DFT results

Q: What does r²SCAN give for orthorhombic Lu1 Ni1 (Cmcm, #63)?
A: The bulk elastic modulus is 94 GPa.

Task: estimate the r²SCAN result for hexagonal La5 O13 Si3 (P63/m, #176).
Answer: bulk elastic modulus 126 GPa

Q: What does r²SCAN give for monoclinic Al1 O8 Rb1 Ti3 (Cm, #8)?
A: The bulk elastic modulus is 154 GPa.

Q: What does r2SCAN+rVV10 give for Ca3AuAl3Ge2 (P-62m)?
A: The bulk elastic modulus is 72 GPa.

Q: What does r²SCAN give for rhombohedral C4 N1 Ta5 (R3m, #160)?
A: The bulk elastic modulus is 337 GPa.

Q: What does r2SCAN+rVV10 give for Rb5Li4CuMg2Zn3TeS9 (Imm2)?
A: The bulk elastic modulus is 33 GPa.

Task: estimate the r²SCAN result for Ca15OsO16 (Cmcm).
Answer: bulk elastic modulus 124 GPa

Q: What does r²SCAN give for cubic Hf1 Ni5 (F-43m, #216)?
A: The bulk elastic modulus is 205 GPa.

Task: estimate the r²SCAN result for monoclinic La1 Mo2 O9 Sb1 (C2/c, #15).
Answer: bulk elastic modulus 42 GPa

Task: estimate the r2SCAN+U result for orthorhombic Mg11 Ni24 O36 Sn1 (Cmmm, #65).
Answer: bulk elastic modulus 191 GPa

Q: What does r²SCAN give for monoclinic Mg1 O5 W1 Zn1 (C2/c, #15)?
A: The bulk elastic modulus is 61 GPa.

Q: What does r²SCAN give for Li2Sr4MgZn3Ga2N8 (P1)?
A: The bulk elastic modulus is 105 GPa.